First-principles data

[PBEsol] Ni3In2Se2 (space group R-3m), +1% uniaxial strain along [1-100]: mean transverse normal strain = -0.324 %
[r2SCAN] ZrGe (space group Pnma), -1.5% biaxial strain in the (001) plane: density of states within about 0.2 eV of the Fermi energy = 0.208 states/eV per atom, strain-induced change in total energy = 7.500 meV atom⁻¹, average in-plane normal stress (+ tensile, − compressive) = -4.356 GPa
[B1WC] AgAuS4SiZn (space group I-4), (001) in-plane biaxial strain of +1%: calculated E_g^dir = 1.825 eV
[MACE-MPA-0 (machine-learned potential)] Au4GeLi4 (space group I4/mmm): C44 = 25.39 GPa, ν_VRH = 0.353, polycrystalline longitudinal elastic wave velocity v_l = 2.824 km/s, aggregate shear-wave velocity V_S = 1.347 km/s, θ_D from the mean sound velocity = 175.1 K